Calculated properties

SrNd₂O₄ (Cmcm) / PBEsol / enthalpy of formation -3.15 eV per atom
Os₂Ir₇B (P6̄m2) / r2SCAN / enthalpy of formation -0.01 eV per atom
Hf₄ZnC₃Br (P2₁/m) / r2SCAN / enthalpy of formation -0.95 eV per atom
Ba₃NiO₄ (R3̄c) / r2SCAN / enthalpy of formation -2.37 eV per atom
V₄O₉ (C2/m) / r²SCAN+U / enthalpy of formation -2.37 eV per atom
Ag₃Al₅S₉ (P1) / r²SCAN+rVV10 / enthalpy of formation -0.95 eV per atom
AgW13Te4Se22 (R3) / r²SCAN+rVV10 / enthalpy of formation -0.44 eV per atom
Sc₂MnB₆ (Pbam) / r2SCAN / enthalpy of formation -0.80 eV per atom